Computed values

compound, symmetry, case, functional, remark, result
otherwise bare Ge(001)-2×1 with one C atom paired with the first atom in its dimer, -, "reaction H* + H* → H2(g) (recombinative desorption) at neighbouring atoms of two dimers in one row (Ge-H and Ge-H), 2.56 nm² supercell", r2SCAN+rVV10, this method missed its lab check on barriers; a spin crossing wasn't calculated, activation energy 1.64 eV
gaseous Sb(iPr)Cl2, -, name: dichloro(isopropyl)antimony, ωB97X-D3(BJ), -, zero-point vibrational energy (ZPVE) 2.628 eV
one Ta atom on free-standing monolayer 1T-TiS2 with one S vacancy in the upper face, -, -, HSE06+rVV10 on r2SCAN+rVV10 geometries, "not checked against measurements; the atom pulls one of the sheet's from its place; a trap on the path costs more to leave; from below, a trap on the path costs more to leave; assumes that the spin changes freely", "out-of-plane diffusion barrier across the sheet from the top side, from the landing site 1.10 eV; penetration barrier from below, relative to the landing site 0.65 eV"
gas-phase reaction GaCl2(OSiH3) → GaCl2 + OSiH3, -, -, ωB97M(2)//PBE0-D3(BJ), not checked against measurements, "bond dissociation enthalpy, ΔH_298 436.1 kJ/mol"
reactant complex of the gas-phase protolysis Ir(MeCp)(chd) + HCl → Ir(chd)Cl + MeCpH, -, "singlet; MeCpH: 1-methylcyclopentadiene, chd: 1,3-cyclohexadiene", ωB97X-D3(BJ), -, Ir–C distance (bond broken in the reaction) 2.18 Å; MBO of the Ir–C bond that breaks in the reaction 2.10; H–Cl distance (bond broken in the reaction) 1.30 Å; MBO of the H–Cl bond that breaks in the reaction 0.90; Ir-Cl internuclear distance for the bond formed in going from reactants to products 3.83 Å; Mayer bond order (MBO) of the Ir–Cl bond created during the reaction 0.03
gas-phase dissociative ionization e⁻ + Sn(iPr)(NMe2) → Sn(iPr)⁺ + NMe2 + 2 e⁻, -, -, B2GP-PLYP-D3(BJ)//ωB97X-D3(BJ), not checked against measurements, 0 K thermochemical threshold energy 9.34 eV
"bare Mo(110) vs. methylated a-SiO2 as a SiOCH model (2.8 nm⁻² Si-CH3, 1.4 nm⁻² OH)", -, "initial uptake of tricarbonyl(2,3-dimethylbutadiene)ruthenium with no inhibitor, at 10 Pa precursor", transition-state theory on optB88-vdW//r2SCAN+rVV10 (no better than guessing on published processes), "r2SCAN+rVV10 missed its lab check on sticking probabilities; first steps on ideal surfaces, not a film's selectivity; one patch of a glass that a learned potential made; the slab may have a lower form; this approach missed its lab check on selectivity; uptake on Mo(110) may be too high; uptake on SiOCH may be too low", log10 of the relative uptake rate on Mo(110) versus SiOCH at 150 °C 10.5
amorphous HfO2 surface bearing 6.7 OH groups per nm², -, "(cyclopentadienyl)tris(dimethylamido)hafnium adsorbed on a full inhibitor layer of iodoethane (bound by EtI → C2H5* + I*; 1.7 per nm²), surface cell area 1.19 nm²", transition-state theory on optB88-vdW//r2SCAN+rVV10, not checked against measurements; one patch of a glass that a learned potential made; with estimated vibrations, Arrhenius activation energy of molecular desorption at 250 °C 1.16 eV; base-10 logarithm of the rate constant for desorption of the intact molecule in s⁻¹ at 150 °C 5.2; base-10 logarithm of the rate constant for desorption of the intact molecule in s⁻¹ at 250 °C 7.9; base-10 logarithm of the rate constant for desorption of the intact molecule in s⁻¹ at 350 °C 9.7
Mo, Im-3m, "free-standing 1.73 nm thick (100) film, 11 atomic layers", r²SCAN, not checked against measurements, "energy per atom relative to the bulk crystal at 0 K 0.395 eV per atom; energy relative to bulk, normalised to the nominal surface area (T = 0 K) 3.50 J/m²"
SiBr3Cl adsorbed on Si-terminated ZrSi2(021) (axes c < a < b), -, -, detailed balance with unit sticking on r2SCAN+rVV10//rev-vdW-DF2, the same calculation in rev-vdW-DF2 missed its lab check on binding energies, "desorption rate constant at 200 °C, log10(k/s⁻¹) 12.4; desorption rate constant at 300 °C, log10(k/s⁻¹) 13.1; desorption rate constant at 400 °C, log10(k/s⁻¹) 13.5"
the gas-phase reaction GaH2(nPr) → GaH + C3H8, -, -, ωB97M(2)//PBE0-D3(BJ), not checked against measurements, "ΔH‡ (298 K), one step 235.0 kJ/mol"
CdAg2Mg, "Fm-3m, no. 225", -, TASK, not checked against measurements, G/A (ballistic) across (001) 0.789 ×10¹⁵ S/m²; G/A (ballistic) across (110) 0.773 ×10¹⁵ S/m²; G/A (ballistic) across (111) 0.809 ×10¹⁵ S/m²; orientation-averaged ballistic conductance per unit area 0.789 ×10¹⁵ S/m²
H-covered Si(110), -, "neutral Sn atom on Si's site, 1.25 nm² cell", r2SCAN+rVV10, this method missed its lab check, segregation energy from the sixth atomic layer to the top atomic layer (negative if favourable) 0.05 eV; segregation energy from the sixth atomic layer to the second atomic layer (negative if favourable) -0.10 eV; segregation energy from the sixth atomic layer to the third atomic layer (negative if favourable) -0.03 eV; segregation energy from the sixth atomic layer to the fourth atomic layer (negative if favourable) -0.01 eV
gas-phase reaction Mo(O)HF2 → MoOF + HF, -, -, ωB97M-V, -, imaginary frequency of the transition state (absolute value) 698 cm⁻¹; d(Mo-H) of the breaking bond in the transition state 1.894 Å; d(Mo-F) of the breaking bond in the transition state 2.121 Å; forming F-H bond length in the transition state 1.078 Å
amorphous SiO2 surface bearing 4.1 OH groups per nm², -, "bis(ethylcyclopentadienyl)ruthenium adsorbed on a full inhibitor layer of (3-aminopropyl)triethoxysilane (bound by APTES + H* → SiC7H18NO2* + C2H6O; 1.4 per nm²), 1.45 nm² slab cell, gas phase at 10 Pa", transition-state theory on optB88-vdW//r2SCAN+rVV10, not checked against measurements; one patch of a glass that a learned potential made; the slab has a lower form; with estimated vibrations, "log10 θ_eq of the intact molecule at 250 °C, neglecting reactions -4.4"
"dissociative (e,2e) reaction of gas-phase HfOF leading to neutral HfF and the O⁺ ion", -, -, PBE0-D3(BJ)//ωB97X-D3(BJ), not checked against measurements, 0 K thermochemical threshold energy 21.12 eV
ZnO, -, "Li on the Zn site, direction-averaged, q = -1, n_def = 1e20 cm⁻³, carrier-phonon scattering not included", PBEsol (partly with r2SCAN force constants) + T-matrix and Boltzmann transport, the same calculation in r2SCAN missed its lab check on dopants that give free carriers; the defect's scattering is probably a little low, 200 K lattice thermal conductivity 60.4 W/(m·K); 400 K lattice thermal conductivity 27.6 W/(m·K); 600 K lattice thermal conductivity 17.0 W/(m·K)
TiSb2, "I4/mcm, no. 140", r2SCAN-optimized geometry, r2SCAN with spin–orbit coupling, -, Fermi velocity averaged over the Fermi surface 3.71 ×10⁵ m/s
reaction Rh(Me-amd)(CO)2* → Rh(CH3NC(CH2)NCH3)(CO)2* + H* on Si-terminated MnP-type RhSi(011) (axes b < a < c), -, "Me-amd: N,N'-dimethylacetamidinate", rev-vdW-DF2, -, "C–H distance in the transition state, breaking bond 1.67 Å; transition-state imaginary-mode wavenumber with immobile slab atoms, sign dropped 747 cm⁻¹; transition-state net Bader charge of the adsorbate -1.36 e; ZPE correction to E_a,fwd -0.15 eV"
4H-SiC(000-1) with an adlayer of H, -, "reaction SiH2Cl2(g) + H* → SiH2Cl* + HCl(g) (exchange with a surface group; the two bonds swap partners) at a surface C atom, cell area 0.98 nm²", r2SCAN+rVV10, -, vibrational zero-point contribution to the energy barrier from the adsorbed state -0.13 eV; zero-point energy of the transition state relative to that of the isolated reactants -0.12 eV; vibrational zero-point contribution to the adsorption energy ΔE_ads in the pre-reaction complex 0.01 eV; vibrational zero-point energy of the separated products relative to the separated reactants -0.11 eV
an isolated pair of neutral Ni and Hf atoms, -, lowest electronic state found, scalar-relativistic r2SCAN, -, energy of the second-lowest electron configuration found relative to the lowest at r = 0.7 Å 0.38 eV; energy of the second-lowest electron configuration found relative to the lowest at r = 0.8 Å 0.57 eV; energy of the second-lowest electron configuration found relative to the lowest at r = 0.9 Å 0.68 eV; energy of the second-lowest electron configuration found relative to the lowest at r = 1 Å 0.64 eV; energy of the second-lowest electron configuration found relative to the lowest at r = 1.1 Å 0.52 eV; energy of the second-lowest electron configuration found relative to the lowest at r = 1.2 Å 0.35 eV
Cl substituting for Cu at the coincidence interface of Al-terminated θ-CuAl2(001) with two sheets of graphene, -, "a single solute atom per 1.08 nm², 3:20 in-plane cell ratio, misoriented by 15°, graphene strained 3.5%/-0.4%", r2SCAN+rVV10, "not checked against measurements; an idealized interface, with no sites tried inside the graphene; the solute relaxes over 1 Å off that site", solute segregation energy to the energetically preferred site from a substitutional site in bulk CuAl2 (negative if bound) -2.46 eV
tetragonal (P42/nmc) Hf0.5Zr0.5O2:La with La at a cation-site fraction of 6.25% and compensating V_O at an O-site fraction of 1.56%, -, "polar-phase (001) in-plane lattice, ε_∥ = -2%, this phase in its lowest-energy epitaxial orientation, single quasirandom Hf15Zr15La2O63 supercell", GGA-PBEsol, the same calculation in r2SCAN+rVV10 missed its lab check, total energy relative to the ferroelectric orthorhombic (Pca2_1) film 14.3 meV per formula unit
AlRu, "Pm-3m, no. 221", "substitutional Ge on the Al sublattice at an anti-phase boundary on (110), R = 1/2[1-11], after in-plane sliding away from the ideal structure", r²SCAN, not checked against measurements, "segregation energy at the site closest to the fault plane (negative = bound) 0.169 eV; minimum segregation energy among sites near the fault, negative if attractive 0.016 eV"
Hf centre with 4 N(CH3)2 groups adsorbed at the Hf/N-terminated (100) face of HfN, -, -, r2SCAN+rVV10//rev-vdW-DF2, the same calculation in rev-vdW-DF2 missed its lab check on binding energies; the program warned about an electronic state, harmonic free energy of adsorption at 10 Pa and 200 °C -1.91 eV; harmonic free energy of adsorption at 10 Pa and 300 °C -1.53 eV; harmonic free energy of adsorption at 10 Pa and 400 °C -1.14 eV
reaction 3/2 [NiCl2]2(g) + SiCl4(g) + 5 H2(g) → Ni3Si(s) + 10 HCl(g), -, -, RPBE//rev-vdW-DF2, "this method missed its lab check, putting depositions too far uphill", reaction energy (electronic) -0.85 eV; Gibbs free energy change at 200 °C for gaseous reactants and products each at 1 bar -2.19 eV; Gibbs free energy change at 300 °C for gaseous reactants and products each at 1 bar -2.47 eV; Gibbs free energy change at 400 °C for gaseous reactants and products each at 1 bar -2.75 eV
CH3CCH on the Si-terminated (111) surface of CoSi2, -, -, rev-vdW-DF2, this method missed its lab check on binding energies, harmonic free energy of adsorption at 10 Pa and 200 °C -0.99 eV; harmonic free energy of adsorption at 10 Pa and 300 °C -0.71 eV; harmonic free energy of adsorption at 10 Pa and 400 °C -0.44 eV
gas-phase electron-impact dissociative ionization e + GaCl2I → GaCl2⁺ + I + 2e, -, -, PBE0-D3(BJ)//ωB97X-D3(BJ), not checked against measurements, 0 K thermochemical threshold energy 11.07 eV
wurtzite AlN containing 33.3 at.% lanthanum relative to total cations, -, "single-domain (0001) epitaxial film, -3% biaxial strain, alloy modeled by one Al32La16N48 SQS", r2SCAN+rVV10, not checked against measurements, "piezoelectric tensor element e31 -0.91 C/m2; piezoelectric tensor element e15 -0.93 C/m2; e31,eff of a substrate-clamped thin film -1.06 C/m2"
L21 AlVNi2, -, -, r²SCAN, not checked against measurements; the lattice has imaginary phonons at 295 K in one or more functionals, "ρ₀ × λ, isotropic constant electron mean free path 11.1 ×10⁻¹⁶ Ω m²"
surface reaction WHCl5* + H* ⟶ WCl5* + H2* on the W(110) slab, -, -, harmonic transition-state theory on RPBE//rev-vdW-DF2, "only an estimate, as no saddle converged", "log₁₀(k_−1/s⁻¹), reverse step, per site with θ = 1 for each reacting adsorbate, T = 300 °C -6.3"
CCHCCHC* → CCHC* + CHC* on the Si-terminated TiSi(210) surface (b < c < a), -, -, RPBE//rev-vdW-DF2, "the barrier may be too low, as DFT didn't follow the whole path", barrier height from the adsorbed reactant to the transition state 1.30 eV